Simulation summary

r2SCAN gives the orthorhombic Ag₂GeS₃(1 0 0) surface (Cmc2₁, #36) an ionization potential of 5.91 eV.

HSE06 gives Sr2OSe (P4/nmm) a calculated band gap of 3.42 eV.

r2SCAN gives the (100) surface of KCu2Ga3 (Cmcm) (remark: on the KGa side of (100), N next to K, H to Ga and K) a barrier to splitting adsorbed NH3 in r2SCAN of 1.16 eV, a barrier to splitting gaseous NH3 in r2SCAN of 0.70 eV and a transition-state energy for splitting NH3 in r2SCAN of 0.702 eV.

r2SCAN gives monoclinic ZnCu₂GeTe₂S₂ (C2, #5) a magnetic moment of 0.00 μB/atom.

r2SCAN predicts that the monoclinic ZnAgLi₃(1 0 -1) surface (P2₁/m, #11) has a surface energy of 0.59 J/m2.

the study of doping limits (r2SCAN+rVV10, against HSE06's band edges) gives monoclinic SnIn₂Se₄ (Cc, #9) a p-type doping limit above the valence-band top of 0.45 eV.

r2SCAN, of the electrons alone, at long wavelengths predicts that triclinic CaSi₂B₂O₈ (P-1, #2) has a birefringence of 0.015 and a refractive index of 1.787. Experiment gives CaSi2B2O8 (danburite) a refractive index of 1.63 (at 589 nm, birefringent). Experiment gives CaSi2B2O8 (danburite, Pnma) a size of the birefringence of 0.006 (single crystal, at 589 nm).

an estimate of Ce³⁺'s light (r2SCAN+U ΔSCF and a learned potential's force constants, scaled to measurement) gives elpasolite YNaRb₂F₆ an estimated energy of Ce³⁺'s 5d-4f emission of 3.79 eV.

r2SCAN+rVV10 gives the monoclinic As₂O₃(1 0 0) surface (P2₁, #4) (remark: perhaps lowered by a distortion) a surface energy of 0.60 J/m2.

the study of adsorption in HSE06+D4 (starting from r2SCAN+rVV10's structures) predicts that the ilmenite SnMgO₃(01-12) surface has an adsorption energy of H by HSE06+D4 of -0.77 eV.

the study of a defect (r2SCAN+rVV10, against HSE06's band edges) predicts that an interstitial F atom in rhombohedral Bi₃SbTe₆ (R-3m, #166) has a defect's formation energy in mid-gap, under the growth that favours it of 0.84 eV and an interstitial's formation energy in mid-gap, from its element of -2.49 eV.

r2SCAN predicts that the orthorhombic In₂IrBa(0 4 1) surface (Cmcm, #63) has a surface energy of 0.77 J/m2.